Relaxed structures from a DFT study of the gas-phase silylation Mo(N(CH3)2)4 + SiH2Cl2 → Mo(N(CH3)2)3(SiHCl2) + HN(CH3)2

They can include metastable forms and fragments. Learned potentials proposed many of the starting structures.

A free molecule (6 C, 2 Cl, 19 H, 1 Mo, 3 N and 1 Si atoms, singlet), relaxed in ωB97X-D3(BJ):
32
pbc="F F F"
Mo -0.051 0.119 -0.242
C -2.932 -0.901 -0.44
H -3.485 -1.133 0.491
H -2.422 -1.818 -0.775
H -3.673 -0.624 -1.213
N -1.965 0.151 -0.236
C -2.486 1.395 0.302
H -1.646 2.074 0.553
H -3.07 1.231 1.227
H -3.115 1.93 -0.431
C 2.447 -1.413 -0.844
H 3.108 -1.04 -1.645
H 2.596 -2.503 -0.745
H 2.736 -0.923 0.096
N 1.055 -1.115 -1.144
C 0.552 -1.694 -2.378
H 1.174 -1.389 -3.237
H -0.475 -1.341 -2.568
H 0.536 -2.798 -2.325
C 0.404 -0.964 2.427
H 1.362 -1.215 2.921
H -0.355 -0.821 3.221
H 0.102 -1.836 1.823
N 0.537 0.213 1.582
C 0.92 1.39 2.339
H 1.917 1.259 2.801
H 0.2 1.605 3.153
H 0.975 2.266 1.678
Cl 2.957 2.295 -0.848
Si 0.921 2.102 -1.271
H 0.341 3.428 -0.91
Cl 0.839 2.069 -3.361

A free molecule (6 C, 2 Cl, 19 H, 1 Mo, 3 N and 1 Si atoms, triplet), relaxed in ωB97X-D3(BJ):
32
pbc="F F F"
Mo 0.079 0.026 0.051
C -1.373 2.394 1.386
H -0.673 2.172 2.203
H -1.172 3.422 1.032
H -2.398 2.367 1.8
N -1.225 1.43 0.312
C -2.18 1.617 -0.766
H -2.009 0.881 -1.573
H -2.092 2.623 -1.22
H -3.222 1.49 -0.416
C -1.625 -2.226 0.73
H -1.617 -3.219 0.239
H -2.249 -1.555 0.114
H -2.13 -2.334 1.709
N -0.284 -1.69 0.876
C 0.575 -2.513 1.705
H 0.202 -2.567 2.745
H 0.639 -3.544 1.309
H 1.594 -2.102 1.734
C 2.223 0.693 -2.065
H 3.046 -0.011 -2.292
H 2.028 1.289 -2.976
H 2.564 1.384 -1.282
N 1.03 -0.012 -1.638
C 0.488 -0.894 -2.658
H 0.182 -0.334 -3.563
H -0.403 -1.427 -2.279
H 1.222 -1.664 -2.963
Cl 1.355 0.62 3.536
Si 1.884 0.788 1.531
H 3.2 0.099 1.445
Cl 2.34 2.796 1.233

The products' complex (8 C, 2 Cl, 26 H, 1 Mo, 4 N and 1 Si atoms, singlet), relaxed in ωB97X-D3(BJ):
42
pbc="F F F"
Mo 0.069 -0.131 0.347
C -0.555 -0.813 -3.007
H -0.486 -1.853 -2.67
H 0.39 -0.535 -3.485
H -1.357 -0.735 -3.76
N -0.818 0.093 -1.871
C -0.61 1.489 -2.297
H 0.457 1.641 -2.51
H -1.191 1.726 -3.206
H -0.9 2.174 -1.492
C 2.408 -0.301 -1.776
H 3.456 -0.592 -1.571
H 2.442 0.47 -2.574
H 1.893 -1.192 -2.154
N 1.777 0.162 -0.56
C 2.61 1.135 0.135
H 2.116 1.485 1.058
H 2.823 2.026 -0.487
H 3.584 0.698 0.434
C 1.715 -1.662 2.254
H 1.423 -2.72 2.382
H 2.37 -1.59 1.375
H 2.279 -1.351 3.152
N 0.544 -0.808 2.079
C -0.357 -0.87 3.22
H 0.165 -0.523 4.131
H -1.233 -0.232 3.044
H -0.706 -1.903 3.401
C -2.752 1.246 0.247
H -2.896 2.112 -0.432
H -3.444 1.393 1.097
H -3.075 0.328 -0.263
N -1.387 1.123 0.725
C -1.046 2.255 1.578
H -1.118 3.221 1.04
H -0.017 2.155 1.96
H -1.72 2.32 2.455
Cl -2.785 -2.367 -1.037
Si -1.013 -2.3 0.107
H -1.453 -2.988 1.352
H -1.799 -0.02 -1.644
Cl 0.197 -3.771 -0.782

The reactants' complex (8 C, 2 Cl, 26 H, 1 Mo, 4 N and 1 Si atoms, singlet), relaxed in ωB97X-D3(BJ):
42
pbc="F F F"
Mo 0.223 -0.056 0.064
C -0.507 0.221 -2.802
H 0.524 -0.098 -3.001
H -0.519 1.314 -2.66
H -1.125 -0.022 -3.684
N -1.026 -0.468 -1.611
C -2.443 -0.122 -1.437
H -2.583 0.969 -1.446
H -3.045 -0.558 -2.256
H -2.822 -0.518 -0.486
C 3.119 0.268 -0.987
H 3.801 -0.387 -0.412
H 3.704 1.144 -1.322
H 2.791 -0.274 -1.881
N 1.983 0.714 -0.193
C 2.431 1.677 0.812
H 1.597 2 1.45
H 2.861 2.577 0.332
H 3.212 1.244 1.466
C 0.454 -2.632 1.759
H -0.191 -3.027 2.564
H 0.203 -3.173 0.841
H 1.502 -2.863 2.026
N 0.234 -1.197 1.621
C 0.367 -0.554 2.927
H 1.349 -0.779 3.385
H 0.275 0.538 2.844
H -0.413 -0.911 3.625
C -1.973 1.353 1.515
H -2.906 1.652 1.003
H -1.846 2.023 2.386
H -2.092 0.325 1.883
N -0.823 1.44 0.628
C -0.678 2.768 0.051
H -1.568 3.057 -0.541
H 0.204 2.802 -0.605
H -0.55 3.53 0.843
Cl 1.15 -2.157 -1.349
Si -0.932 -2.427 -1.753
H -1.421 -2.313 -3.149
H -1.808 -2.506 -0.565
Cl -0.71 -4.579 -1.885

An intermediate (8 C, 2 Cl, 26 H, 1 Mo, 4 N and 1 Si atoms, singlet), relaxed in ωB97X-D3(BJ):
42
pbc="F F F"
Mo 0.074 -0.127 -0.234
C -0.365 -1.503 -2.886
H 0.6 -1.025 -3.089
H -1.102 -1.103 -3.606
H -0.263 -2.59 -3.066
N -0.78 -1.261 -1.516
C -1.984 -2.008 -1.173
H -2.829 -1.713 -1.822
H -1.824 -3.095 -1.303
H -2.272 -1.829 -0.128
C 2.913 0.08 -1.217
H 3.753 -0.605 -1.002
H 3.321 1.098 -1.357
H 2.435 -0.231 -2.153
N 1.961 0.057 -0.124
C 2.59 0.327 1.164
H 1.848 0.291 1.974
H 3.05 1.332 1.158
H 3.375 -0.42 1.381
C 0.523 -2.607 1.234
H -0.205 -3.441 1.269
H 1.106 -2.703 0.307
H 1.216 -2.738 2.088
N -0.143 -1.313 1.284
C -0.894 -1.187 2.515
H -0.234 -1.23 3.404
H -1.444 -0.239 2.553
H -1.633 -2.006 2.625
C -2.557 1.296 0.413
H -3.156 2.193 0.64
H -2.759 0.528 1.17
H -2.855 0.912 -0.573
N -1.119 1.621 0.384
C -0.647 2.276 1.62
H -1.249 3.173 1.836
H 0.396 2.587 1.468
H -0.704 1.58 2.466
Cl 0.281 1.564 -2.339
Si 1.349 3.305 -1.322
H 1.69 3.913 -2.667
H -1.011 2.324 -0.349
Cl -0.452 4.516 -1.027
